According to B2GP-PLYP-D3(BJ)//ωB97X-D3(BJ), gaseous NiBr(NH2) (name: amidobromonickel) (remark: not checked against measurements; a ground state's spin is unsure) has an ionization energy (adiabatic) of 9.40 eV. At the ωB97M-V//ωB97X-D3(BJ) level, gaseous SnCl2(NHMe) (name: dichloro(methylamido)tin) (remark: not checked against measurements) shows an ionization energy (adiabatic) of 7.86 eV. According to ωB97M-V//ωB97X-D3(BJ), gaseous CdMe2 (name: dimethylcadmium) (remark: not checked against measurements) has an ionization energy (adiabatic) of 8.64 eV. At the ωB97M-V//ωB97X-D3(BJ) level, gaseous GaCl(NHtBu) (name: (tert-butylamido)chlorogallium) (remark: not checked against measurements) shows an ionization energy (adiabatic) of 6.89 eV. At the B2GP-PLYP-D3(BJ)//ωB97X-D3(BJ) level, gaseous PHF2 (name: difluorophosphine) (remark: not checked against measurements) shows an ionization energy (adiabatic) of 10.23 eV. According to ωB97M-V//ωB97X-D3(BJ), gaseous LaMe(OH) (name: hydroxo(methyl)lanthanum) (remark: not checked against measurements) has an ionization energy (adiabatic) of 5.02 eV. At the B2GP-PLYP-D3(BJ)//ωB97X-D3(BJ) level, gaseous CH2Br (name: bromomethyl radical) shows an ionization energy (adiabatic) of 8.57 eV. According to PBE0-D3(BJ)//ωB97X-D3(BJ), gaseous CdCl2 (name: cadmium dichloride) (remark: not checked against measurements) has an ionization energy (adiabatic) of 11.09 eV, a vertical EA of 0.64 eV, an EA_adiab of 1.53 eV and a vertical detachment energy of the anion of 2.61 eV.